We ran PBEsol ΔSCF on r²SCAN+rVV10 geometries on an F atom (bonded to C; F-C 1.37 Å) of intact adsorbed hexafluorobutadiene on pristine (1̄11) facet of m-HfO₂ (adsorbate coverage of 0.76 per nm²) (remark: not checked against measurements; at best metastable, as a reacted form is lower) and found that its F 1s XPS chemical shift with respect to the F atom of gas-phase C₄F₆ that is bound to C and lies 1.31 Å from its non-hydrogen neighbour is -3.34 eV. When an F atom (in F3S; bonded to S; F-S 1.60 Å) of reacted SF4 (split into F3S (on O) and F (on Al)) on clean α-Al₂O₃(0001) surface (adsorbate coverage of 0.73 per nm²) is calculated with HSE06 ΔSCF on r²SCAN+rVV10 geometries (remark: not checked against measurements; other products may be lower), the ΔBE F 1s vs. gaseous SF₄ reference averaged over 4 F atoms bonded to S is -1.85 eV.